DFT results

[r2SCAN+rVV10] Ga2Sr3O6 (101) (I4/mmm): surface energy σ = 1.10 J/m^2
[r2SCAN+rVV10] Ti3Ca2O8 (C2/m): D_calc = 3.69 g/cc, energy relative to the most stable decomposition products = 19 meV/atom, cohesive energy of the solid = 6.69 eV atom⁻¹
[r2SCAN+rVV10] GeIrSe (P21): total magnetic moment per atom = 0.00 μ_B/atom
[r2SCAN] Sc3BO6 (Pnma): total magnetic moment per atom = 0.00 μ_B/atom
[RPBE] Mo3BaTe3 (10-10) (P63/m): energy of hydrogen adsorption with the revised Perdew–Burke–Ernzerhof (RPBE) functional = -0.23 eV, adsorption energy of OH calculated with the RPBE functional = -1.669 eV, RPBE ΔΔE_ads (H − OH) = 1.44 eV
[r2SCAN] MnAgF4 (P21/c): atomic volume = 13.0 Å^3/atom
[r2SCAN] MgV2Ru3 (P4/mmm), neutral V vacancy, V-rich: ΔE_f = 2.74 eV
[r2SCAN] Bi7Cs3Se12 (31-3) (Cm): surface energy σ = 0.25 J/m^2
[r2SCAN] MoZn5 (Immm): total magnetic moment per atom = 0.00 μ_B/atom
[r2SCAN] PtPd5CrTe2 (I4mm): ΔE_f = -0.22 eV atom⁻¹
[r2SCAN] Ti4GeN2 (Cmcm), Co interstitial defect (Co_i): interstitial cobalt binding energy = -2.94 eV, effective volume of one added cobalt atom = 13.0 Å^3, change in total cell magnetisation on addition of one cobalt atom = 0.00 Bohr magnetons
[r2SCAN] SmFe4Co (P-6m2), (10-10) surface: surface energy σ = 1.85 J/m^2
[r2SCAN] Sn2LaCa (Amm2): surface energy γ of the lowest-energy face in its most stable termination = 0.68 J/m^2, work function of the most stable termination of the lowest-energy surface = 3.59 eV
[r2SCAN+rVV10] CeAgZnAs2 (P3m1): D_calc = 6.97 g/cc, energy relative to the most stable decomposition products = 28 meV/atom, cohesive energy of the solid = 3.82 eV atom⁻¹
[r2SCAN] GaZn3Pt4 (I4/mmm): total magnetic moment per atom = 0.00 μ_B/atom
[r2SCAN] Ca4RhZn (C2/c): total magnetic moment per atom = 0.00 μ_B/atom
[r2SCAN+rVV10] InLa3O6 (Cmc21): atomic volume = 16.3 Å^3/atom
[HSE06] AuZr3S (Cmcm): calculated energy band gap = 0.00 eV
[RPBE] AuCu3-type Sn3U (111): energy of hydrogen adsorption with the revised Perdew–Burke–Ernzerhof (RPBE) functional = 0.46 eV, adsorption energy of OH calculated with the RPBE functional = -1.27 eV, RPBE ΔΔE_ads (H − OH) = 1.72 eV
[r2SCAN] Nb2Cu3O8 (112) (P-1): F adsorption energy (r2SCAN) = 0.211 eV
[r2SCAN+U] forsterite (Mg2SiO4) (Pnma): K_0 = 132 GPa [experiment: bulk modulus = 128.8 GPa (forsterite, 298 K, adiabatic, resonance ultrasonic spectroscopy)]
[the study of adsorption in HSE06 (starting from r2SCAN's structures)] orthorhombic HfSrO3 (001) (Pnma): HSE06 adsorption energy of H = 0.76 eV
[r2SCAN] PbBe15Si16As32 (I-4): total magnetic moment per atom = 0.00 μ_B/atom
[r2SCAN+rVV10] AlGeP (P3m1): atomic volume = 21.2 Å^3/atom